According to DFT (r2SCAN), cubic silicon carbide (F-43m) (stretched equally in all directions within (111), thickness unconstrained) has a distance between the Si-C neighbours that the load stretches most (at 22% biaxial strain) of 2.247 Å, a distance between the Si-C neighbours that the load stretches most (at 24% biaxial strain) of 2.282 Å and a distance between the Si-C neighbours that the load stretches most (at 26% biaxial strain) of 2.316 Å.